Simulation summary

AlN (aluminum nitride), calcium on the aluminum site (Ca_Al), net magnetization 2 μB (q = +1), 1 μB (q = 0) by DFT-r2SCAN -> mass-weighted displacement ΔQ between the charge states (+1/0) 1.15 amu^½ Å, largest displacement of an atom between the charge states (+1/0) 0.11 Å
rutile titanium dioxide, chromium on the titanium site (Cr_Ti) by DFT-r2SCAN -> local moment on the Cr atom (charge -1, in its PAW sphere) 2.56 μB
CoO(acac)* → CoO* + acac* on Co(0001), acac: acetylacetonate by rev-vdW-DF2 (remark: this method puts whole depositions too far uphill) -> reaction energy (each species adsorbed separately) 0.41 eV
LaIrGe (I41md), r2SCAN structure by DFT-HSE06 -> ballistic conductance per area (across the (001) plane) 0.163 ×10¹⁵ S/m², ballistic conductance per area (across the (100) plane) 0.217 ×10¹⁵ S/m², ballistic conductance per area (across the (110) plane) 0.216 ×10¹⁵ S/m², ballistic conductance per area (across the (101) plane) 0.220 ×10¹⁵ S/m², ballistic conductance per area (across the (111) plane) 0.218 ×10¹⁵ S/m²
clean NiSi(010) (Pnma setting, b the shortest axis), surface Ni atom (bonded to 4 Si, and to S of the adsorbate; 0.2 Å above the adsorbate-free surface's top heavy atom; one of 2 alike) beside intact adsorbed H2S, θ = 0.89 nm⁻² by RPBE ΔSCF on r²SCAN+rVV10 geometries (remark: its lab check passed, but had no case like this; the thin slab distorts; the surface is metastable, as it has a lower form; its calibration, in a metal, may not carry over; at best metastable, as a reacted form is lower; a bond of the surface opens) -> core-level Ni 2p3/2 binding energy (from the Fermi level, calibrated to one measured line) 852.94 eV
bare β-Si3N4(0001), surface Si atom (bonded to 3 N, and to C of the adsorbate; 0.3 Å below the adsorbate-free surface's top heavy atom; one of 2 alike) beside intact adsorbed aniline, coverage 0.67 per nm² by r²SCAN ΔSCF on r²SCAN+rVV10 geometries (remark: its lab check passed, but had no case like this; the surface is metastable, as it has a lower form) -> core-level Si 2p3/2 binding energy (from the vacuum level of the adsorbate-free surface, calibrated to one measured line) 106.92 eV, core-level Si 2p3/2 binding-energy shift (relative to the substrate's own line) 0.11 eV, initial-state part of the Si 2p3/2 shift (relative to the substrate's own line) 0.14 eV, final-state (screening) part of the Si 2p3/2 shift (relative to the substrate's own line) -0.03 eV
capture of a free electron by vapor-phase W(CO)₅(PH₃) with dissociation to W(CO)₅⁻ + PH₃ by ωB97M-V//ωB97X-D3(BJ) (remark: not checked against measurements) -> thermochemical threshold energy at 0 K -0.43 eV
clean ruthenium (0001) surface, reaction Hf(NMe2)4 → Hf(NMe2)3* + NMe2* (Hf(NMe2)4 = tetrakis(dimethylamido)hafnium) at a full inhibitor layer of 1,3-dimethylimidazol-2-ylidene (bound by IMe → C5H7N2* + ½ H2; 3.8 per nm²), less one molecule per cell,, in-plane cell area 1.57 nm², pressure of the gas 10 Pa by transition-state theory on optB88-vdW//r²SCAN+rVV10 (remark: not checked against measurements; from a constrained structure, not a true saddle; with estimated vibrations) -> log10 of the rate constant of the reaction from the adsorbed state in s⁻¹ (250 °C) -41.9
4H-SiC (P63mc) at a substitutional N doping level of 7.6×10²⁰/cm³ (1.56% of C lattice sites), uncharged dopants in a regular array, each on a quasi-cubic site next to 4 silicon atoms, r2SCAN lattice as before doping, 3m symmetry at the dopant, SOC ignored by DFT-r2SCAN (remark: not checked against measurements) -> calculated band gap of the undoped host 2.605 eV
vacant N site near the boundary between Al₂O₃ and Al₀.₂₅Ga₀.₇₅N(0001), 1.5 Å into the Al0.25Ga0.75N from interface 1, the Ga face, (0001), of Al0.25Ga0.75N against Al2O3, at a site bonded to 1 Al + 3 Ga, Fermi level at the VBM of Al0.25Ga0.75N, against N2 molecules by HISS (remark: one site in one model; not checked against measurements) -> formation energy (charge 0) 4.93 eV, formation energy (charge -1) 8.81 eV, formation energy (charge -2) 13.69 eV, formation energy (charge -3) 18.59 eV
orthorhombic HfO₂ (hafnium oxide) (No. 29), calcium on the hafnium site (Ca_Hf), chemical potentials referenced to the elemental phases by DFT-HSE06 (remark: a hybrid suits this metal reservoir poorly; not checked against measurements) -> formation energy with Fermi level in mid gap 3.16 eV, most stable charge with Fermi level in mid gap -2 e, formation energy with Fermi level at valence band top (charge 0) 7.02 eV, formation energy with Fermi level at valence band top (charge -2) 9.23 eV
NH₂ on fluorinated bixbyite Y₂O₃(111) (3.1 bridging F/nm²), adsorbed as the whole molecule, 0.52 per square nanometre by RPBE-D3//r²SCAN+rVV10 (remark: not checked against measurements) -> adsorption energy (negative if bound) -0.79 eV
aqueous oxidation of the Si-Si bond of SiF2-Si on an edge of a ten-atom cage cut from silicon and capped with H, as on a (100) face (a cluster model of silicon) by peracetic acid, 3 more waters included explicitly, 1 mol dm⁻³ etchant, oxidation proceeds stepwise by B3LYP-D4/C-PCM (remark: this method missed its lab check) -> Gibbs energy rise at 25 °C (between the two points that set ωB97M-V's barrier) 45.9 kJ/mol
cubic Si (silicon) (No. 227), Mg replacing Si at the 90° Lomer dislocation, Burgers vector 1/2⟨110⟩, line along ⟨110⟩, glide plane (001), core structure: 5/7 ring, one defect per 15.4 Å of line by DFT-r2SCAN (remark: the crystal between the cell's cores is strongly sheared) -> distance from Mg to its nearest atom (at the core, charge -1) 2.66 Å, Löwdin charge of Mg (at the core, charge -1) 1.34 e, Hirshfeld moment of Mg (at the core, charge -1) 0.09 μB, distance of its best site from the core's centre (charge -1) 2.8 Å, excess Voronoi volume of its best site in the clean core (charge -1) 20.7 %
tetragonal Ru₂Al₃ (No. 139), magnesium on the ruthenium site (Mg_Ru) by PBEsol + defect scattering theory (remark: not checked against measurements) -> residual resistivity in the dilute limit (averaged over directions) 31.3 μΩ cm per at.%
HNEtMe adsorbed on bare Ge(100), with buckled dimers (p(2×2)), adsorbed as the whole molecule, 0.78 per square nanometre by r²SCAN+rVV10 (remark: this method missed its lab check) -> adsorption energy (negative if bound) -1.66 eV
ZnO (zinc oxide), vacant zinc site (Va_Zn), net magnetization 3 μB (q = +1), 2 μB (q = 0) by DFT-r2SCAN (remark: one charge would lose its carrier to a band; depends on the cell's size) -> mass-weighted displacement ΔQ between the charge states (+1/0) 0.52 amu^½ Å, largest displacement of an atom between the charge states (+1/0) 0.03 Å
single Ti atom on freestanding monolayer h-BN with a divacancy by HSE06+rVV10 on r²SCAN+rVV10 geometries (remark: the same calculation in r2SCAN+rVV10 missed its lab check) -> binding energy (at its deepest site, against the free atom, positive if bound) 8.71 eV, energy relative to the free atom (at the transition state for passing through) -8.07 eV, energy relative to an adatom on the pristine sheet (at its deepest site) -8.01 eV, energy relative to an adatom on the pristine sheet (at the transition state for passing through) -7.38 eV
chlorine on Al sites in the RuAl(110) / Ti-terminated TiN(111) coincidence interface, one solute atom per 1.64 nm², with TiN strained 1.7% and -1.2% to fit a 13:21 surface-cell match at 11.3° rotation by DFT-r2SCAN (remark: not checked against measurements; an idealized interface, with no sites tried inside the TiN; a lower, rearranged form isn't counted; the conductor would break within itself first) -> free-surface segregation energy from a substitutional site in bulk RuAl (negative if bound) (solute on the TiN fracture surface) -5.07 eV
the gas-phase dissociation SeH(NEtMe)⁺ → Se(NEtMe)⁺ + H by ωB97M-V//ωB97X-D3(BJ) (remark: not checked against measurements; the ion is at best metastable) -> dissociation energy at 0 K 2.74 eV
B20 CoSi (P213), Sb on Co's site by DFT-PBEsol (remark: not checked against measurements) -> lowest principal value of the elastic dipole (positive if it expands the crystal) 22.6 eV, middle principal value of the elastic dipole (positive if it expands the crystal) 22.6 eV, highest principal value of the elastic dipole (positive if it expands the crystal) 27.1 eV
inward transport of hydrogen atoms at the (111)-oriented copper surface, H areal density 2.0 nm⁻², initial state: most stable subsurface site ≤ 2.15 Å deep, final state: most stable site 2.15–4.3 Å deep, no tunneling by RPBE + harmonic transition-state theory on rescaled rev-vdW-DF2 geometries and vibrations -> log10 of the rate constant in s⁻¹ (200 °C) 8.9, log10 of the rate constant in s⁻¹ (300 °C) 9.6, log10 of the rate constant in s⁻¹ (400 °C) 10.1
amorphous InGaZnO4 (cooled at 270 K/ps), O atom (bonded to 2 In and 2 Zn at 1.92 to 2.21 Å), defect-free, quenched sample 3 by LAK on r²SCAN geometries (remark: such values missed their lab check; a learned potential made the glass) -> quadrupole coupling C_Q of ¹⁷O 3.39 MHz
cubic Ta (tantalum) (No. 229), substitutional cobalt (Co_Ta) by RPBE (remark: it's magnetic in only some functionals) -> local magnetic moment of the Co defect atom along the cell's 0.00 μB
clean C54-TiSi₂(001), F atom (bonded to Ti of the surface; one of 3 alike) of reacted hexafluorobutadiene (split into C4F3 (on Si and Ti) and 3 × F (on Ti)), θ = 0.64 nm⁻² by RPBE ΔSCF on r²SCAN+rVV10 geometries (remark: its lab check passed, but had no case like this; the thin slab distorts; the surface is metastable, as it has a lower form; other products may be lower) -> core-level F 1s binding energy (from the Fermi level, calibrated to one measured line) 683.50 eV
AlMe2Cl on clean Au(111), adsorbed as the whole molecule, 0.86 per square nanometre by r²SCAN+rVV10 (remark: this method missed its lab check; the real surface's reconstruction is left out; counts from the monomer, though the vapour can be largely dimers) -> adsorption energy (negative if bound) -1.09 eV
gaseous GaCl(NMe2)⁺, singlet, cation of: chloro(dimethylamido)gallium by ωB97X-D3(BJ) -> zero-point energy 2.293 eV
amorphous indium gallium zinc oxide with an atomic ratio of In:Ga:Zn = 4:2:3, O atom (bonded to 1 In, 1 Ga and 1 Zn at 1.83 to 2.12 Å), quenched, defect-free, sample ID 3 by HSE06 on r²SCAN geometries (remark: such values missed their lab check; a learned potential made the glass) -> quadrupole coupling C_Q of ¹⁷O 4.74 MHz
hexagonal SiC (silicon carbide) (No. 186), two-layer Shockley-type stacking fault with the Zhdanov sequence (6,2) on (0001), 4H crystal, layers counted towards the silicon face in Zhdanov notation, mobile electrons at 2×10²⁰ e⁻/cm³ by DFT-r2SCAN -> expansion normal to the fault -0.021 Å
gaseous Mo(EtCp)2H, name: bis(ethylcyclopentadienyl)hydridomolybdenum by binary-encounter-Bethe (BEB) theory on Hartree-Fock orbitals with an ωB97M-V threshold (remark: not checked against measurements; Hartree-Fock's electronic state may differ from DFT's) -> total electron-impact ionization cross section at 8 eV 0.403 Å², total electron-impact ionization cross section at 10 eV 1.44 Å², total electron-impact ionization cross section at 12 eV 3.48 Å², total electron-impact ionization cross section at 15 eV 7.10 Å², total electron-impact ionization cross section at 20 eV 15.0 Å², total electron-impact ionization cross section at 30 eV 26.6 Å²
Sr₂TiO₄:La,Na (RP structure, 2 La_Sr and 2 Na_Sr per 4 f.u.), lowest arrangement found, stress-free, space group Cmm2, the ideal Ruddlesden-Popper cell's axes a ≤ b by DFT (LDA) (remark: not checked against measurements; includes local shifts around the defects) -> mean polar displacement of Ti along a 0.000 Å, mean polar displacement of Ti along b 0.000 Å, mean polar displacement of Ti along c 0.093 Å, ionic polarization from formal charges 7.4 μC/cm²
amorphous oxide of In and Ga in the atomic ratio 3:1, O atom (neighbours Ga at 1.91 Å (which has 4 O), Ga at 1.98 Å (4 O), In at 2.23 Å (5 O), In at 2.27 Å (5 O)), quenched, defect-free, sample ID 1, 1 eV broadening applied, energy calibrant: measured ZnO peak by r²SCAN with a full core hole (remark: such values missed their lab check; a learned potential made the glass) -> onset of the O K-edge absorption (where the cross-section reaches 0.25 Mb) 532.64 eV, centroid of the O K-edge absorption (over 528 to 548 eV) 538.36 eV, peak energy of the O K-edge absorption (1st of 2 peaks) 535.5 eV, peak energy of the O K-edge absorption (2nd of 2 peaks) 538.4 eV